- aqueous cleavage of the Si-Sb bond of SiH2(OH)-SbH2 (a cluster model of antimony-doped silicon) by OH⁻, 3 further explicit waters, etchant at 1 mol/L, associative path: LC-ωPBE-D3(BJ)/SMD//B3LYP-D4 (remark: this method missed its lab check) G(reactant complex) − G(separated reactants) at 25 °C -8.3 kJ mol⁻¹, free energy of the Si–O bond-forming transition state TS1 relative to the isolated reactants at 25 °C 45.8 kJ mol⁻¹, free energy of intermediate 1 (adduct) at 25 °C with respect to the separated reactants 7.1 kJ mol⁻¹, free energy of intermediate 2, with the bond cleaved and a new group on the centre, relative to the isolated reactants at 25 °C -40.0 kJ mol⁻¹, ΔG‡ for H transfer via TS3 measured from the separated reactants at 25 °C -10.1 kJ mol⁻¹, ΔG of the product complex vs. separated reactants (25 °C) -71.2 kJ mol⁻¹
- Al–O bond-breaking reaction of the Al$_2$O$_3$ model cluster Al(OH)$_2$(H$_2$O)-OAl(OH)$_2$(H$_2$O) with HO$_2$⁻ (O–O bond retained) in water, 3 further explicit waters, etchant at 1 mol/L, a path on which the metal first binds the new group: LC-ωPBE-D3(BJ)/SMD//B3LYP-D4 (remark: this method missed its lab check; includes the metal's uptake of water; the metal may hold too few waters; forms with a further bridge, which can be much lower, were left out) G(reactant complex) − G(separated reactants) at 25 °C -55.2 kJ mol⁻¹, ΔG(INT1) at 25 °C relative to separated reactants (scissile bond intact, incoming non-water ligand coordinated to the metal) -17.8 kJ mol⁻¹, relative Gibbs energy ΔG of INT2 (bond uncleaved, incoming non-water group bound to the metal, 25 °C, separated reactants as zero) -37.7 kJ mol⁻¹, TS3 Gibbs energy vs. free reactants (3 H transfers, 25 °C) -16.5 kJ mol⁻¹, IM3 free energy (ΔG) measured from the separate reactants at 25 °C with a new group other than water attached to the metal before bond cleavage -51.7 kJ mol⁻¹, fourth transition-state free energy with respect to infinitely separated reactants (aluminum–oxygen bond cleavage, 25 °C) -3.0 kJ mol⁻¹
- acetic acid-induced Al–O scission in Al(OH)$_2$(H$_2$O)-OAl(OH)$_2$(H$_2$O) (a cluster mimicking Al$_2$O$_3$) in aqueous medium, 3 further explicit waters, etchant at 1 mol/L, a path on which the metal first binds the new group: LC-ωPBE-D3(BJ)/SMD//B3LYP-D4 (remark: this method missed its lab check; includes the metal's uptake of water; the metal may hold too few waters; forms with a further bridge, which can be much lower, were left out) G(reactant complex) − G(separated reactants) at 25 °C -6.9 kJ mol⁻¹, ΔG$_{TS1}$ referenced to the separate reactants (Al–O bond making and H transfer, T = 25 °C) 18.6 kJ mol⁻¹, G(intermediate) − G(separated reactants) at 25 °C (bond intact, new non-aqua ligand on the metal) -31.6 kJ mol⁻¹, Gibbs free energy of TS2 (Al–O bond cleavage) relative to the separated reactants at 25 °C 23.8 kJ mol⁻¹, ΔG of the product complex vs. separated reactants (25 °C) -5.2 kJ mol⁻¹
- Si–O scission in SiO$_2$ by F⁻(aq) with NH$_4$⁺(aq) (cluster model: Si(OSiH$_3$)(OH)$_2$-OSiH$_3$), 3 further explicit waters, etchant at 1 mol/L, its parts already together, associative path: ωB97M-V/C-PCM//B3LYP-D4 (remark: this method missed its lab check) G(reactant complex) − G(separated reactants) at 25 °C 10.5 kJ mol⁻¹, free energy of the Si–F bond-forming transition state TS1 relative to the isolated reactants at 25 °C 40.4 kJ mol⁻¹, Gibbs energy of the addition intermediate at 25 °C measured from the isolated reactants 21.3 kJ mol⁻¹, Gibbs free energy of TS2 (Si–O bond cleavage) relative to the separated reactants at 25 °C 64.6 kJ mol⁻¹, ΔG of the product complex vs. separated reactants (25 °C) 33.7 kJ mol⁻¹
- the aqueous cleavage of the Si-N bond of Si(NH2)3-N(SiH3)2 (a cluster model of silicon nitride) by OH⁻ with N(CH3)4⁺, 3 further explicit waters, etchant at 1 mol/L, its parts already together, associative path: r²SCAN-D4/SMD//B3LYP-D4 (remark: this method missed its lab check) G(reactant complex) − G(separated reactants) at 25 °C 17.3 kJ mol⁻¹, free energy of the Si–O bond-forming transition state TS1 relative to the isolated reactants at 25 °C 52.3 kJ mol⁻¹, Gibbs energy of the addition intermediate at 25 °C measured from the isolated reactants 30.8 kJ mol⁻¹, Gibbs energy of the Si–N cleavage/H-transfer transition state TS2 at 25 °C relative to the reactants at infinite separation 52.0 kJ mol⁻¹, ΔG of the product complex vs. separated reactants (25 °C) -31.1 kJ mol⁻¹
- the aqueous cleavage of the Si-N bond of Si(OH)3-NH2 (a cluster model of silicon nitride) by HF2⁻, 3 further explicit waters, etchant at 1 mol/L, associative path: ωB97M-V/C-PCM//B3LYP-D4 (remark: this method missed its lab check) G(reactant complex) − G(separated reactants) at 25 °C 12.1 kJ mol⁻¹, free energy of the Si–F bond-forming transition state TS1 relative to the isolated reactants at 25 °C 37.9 kJ mol⁻¹, Gibbs energy of the addition intermediate at 25 °C measured from the isolated reactants -26.2 kJ mol⁻¹, Gibbs free energy of TS2 (Si–N bond cleavage) relative to the separated reactants at 25 °C -17.2 kJ mol⁻¹, ΔG of the product complex vs. separated reactants (25 °C) -45.1 kJ mol⁻¹
- H$_2$F$_3$⁻-mediated Si–N bond breaking in the Si(OH)$_3$-NHSiH$_3$ cluster model of silicon nitride in water, 3 further explicit waters, etchant at 1 mol/L, associative path: PBE0-D3(BJ)/SMD//B3LYP-D4 (remark: this method missed its lab check) G(reactant complex) − G(separated reactants) at 25 °C 3.1 kJ mol⁻¹, free energy of the Si–F bond-forming transition state TS1 relative to the isolated reactants at 25 °C 56.6 kJ mol⁻¹, Gibbs energy of the addition intermediate at 25 °C measured from the isolated reactants -2.3 kJ mol⁻¹, Gibbs free energy of TS2 (Si–N bond cleavage) relative to the separated reactants at 25 °C 2.5 kJ mol⁻¹, ΔG of the product complex vs. separated reactants (25 °C) -43.9 kJ mol⁻¹
- aqueous Ga(OH)$_2$(H$_2$O)-PH$_2$ + HF reaction (Ga–P cleavage, GaP cluster model), 2 further explicit waters, etchant at 1 mol/L, a path on which the metal first binds the new group: ωB97M-V/C-PCM//B3LYP-D4 (remark: this method missed its lab check; includes the metal's uptake of water; the metal may hold too few waters) G(reactant complex) − G(separated reactants) at 25 °C -13.3 kJ mol⁻¹, Gibbs energy of the first transition state relative to the separated reactants (Ga-F forms, Ga-O breaks and 2 H transfers, 25 °C) 19.1 kJ/mol, ΔG(INT1) at 25 °C relative to separated reactants (scissile bond intact, incoming non-water ligand coordinated to the metal) -31.3 kJ mol⁻¹, G$_{rel}$ of the 2nd TS (H transfer, 25 °C, reference: reactants at infinite separation) 36.6 kJ mol⁻¹, relative Gibbs energy ΔG of INT2 (bond uncleaved, incoming non-water group bound to the metal, 25 °C, separated reactants as zero) -18.4 kJ mol⁻¹, ΔG of the product complex vs. separated reactants (25 °C) -33.5 kJ mol⁻¹
- the aqueous cleavage of the In-N bond of In(OH)F(H2O)-NHIn(OH)2(H2O) (a cluster model of InN) by HF with H3O⁺, 3 further explicit waters, etchant at 1 mol/L, its parts already together, a path on which the metal first binds the new group: r²SCAN-D4/SMD//B3LYP-D4 (remark: this method missed its lab check; includes the metal's uptake of water; the metal may hold too few waters; forms with a further bridge, which can be much lower, were left out) G(reactant complex) − G(separated reactants) at 25 °C -103.6 kJ mol⁻¹, free energy of the In–F bond-forming transition state TS1 relative to the isolated reactants at 25 °C -97.4 kJ mol⁻¹, G(intermediate) − G(separated reactants) at 25 °C (bond intact, new non-aqua ligand on the metal) -131.6 kJ mol⁻¹, Gibbs energy of the In–N cleavage/H-transfer transition state TS2 at 25 °C relative to the reactants at infinite separation -52.2 kJ mol⁻¹, ΔG of the product complex vs. separated reactants (25 °C) -138.1 kJ mol⁻¹
- water attack on cluster-modeled SiGe (Si(OH)$_3$-GeH$_3$) with Si-Ge bond rupture in aqueous solution, 3 further explicit waters, in pure water, associative path: ωB97M-V/C-PCM//B3LYP-D4 (remark: this method missed its lab check) G(reactant complex) − G(separated reactants) at 25 °C 13.2 kJ mol⁻¹, free energy of intermediate 1 (adduct) at 25 °C with respect to the separated reactants 55.0 kJ mol⁻¹, Gibbs energy of the Si–Ge cleavage/H-transfer transition state TS2 at 25 °C relative to the reactants at infinite separation 84.5 kJ mol⁻¹, free energy of intermediate 2, with the bond cleaved and a new group on the centre, relative to the isolated reactants at 25 °C 63.0 kJ mol⁻¹, ΔG of the product complex vs. separated reactants (25 °C) -78.9 kJ mol⁻¹
- aqueous Zr(OH)$_2$F-OZr(OH)$_3$ + HCl reaction (Zr–O cleavage, ZrO$_2$ cluster model), 3 further explicit waters, etchant at 1 mol/L, its parts already together, a path on which the metal first binds the new group: PBE0-D3(BJ)/SMD//B3LYP-D4 (remark: this method missed its lab check; includes the metal's uptake of water; the metal may hold too few waters; forms with a further bridge, which can be much lower, were left out) G(reactant complex) − G(separated reactants) at 25 °C -74.8 kJ mol⁻¹, free energy of the Zr–Cl bond-forming transition state TS1 relative to the isolated reactants at 25 °C -57.1 kJ mol⁻¹, G(intermediate) − G(separated reactants) at 25 °C (bond intact, new non-aqua ligand on the metal) -92.7 kJ mol⁻¹, Gibbs free energy of TS2 (Zr–O bond cleavage) relative to the separated reactants at 25 °C -46.5 kJ mol⁻¹, ΔG of the product complex vs. separated reactants (25 °C) -66.5 kJ mol⁻¹
- etch reaction of Ge(GeH$_3$)(OH)$_2$-GeH$_3$ with NH$_4$⁺/HF$_2$⁻ (germanium cluster model, Ge-Ge bond breaking, aqueous), 3 further explicit waters, etchant at 1 mol/L, its parts already together, direct path with no adduct: r²SCAN-D4/SMD//B3LYP-D4 (remark: this method missed its lab check) G(reactant complex) − G(separated reactants) at 25 °C 9.3 kJ mol⁻¹, TS1 Gibbs energy minus the sum of the isolated reactant Gibbs energies (Ge-F formation, Ge-Ge scission, T = 25 °C) 115.5 kJ mol⁻¹, free energy at 25 °C of the bond-cleaved intermediate with a new group on the centre, relative to the isolated reactants 105.0 kJ mol⁻¹, G$_{rel}$ of the 2nd TS (H transfer, 25 °C, reference: reactants at infinite separation) 101.3 kJ mol⁻¹, ΔG of the product complex vs. separated reactants (25 °C) 11.1 kJ mol⁻¹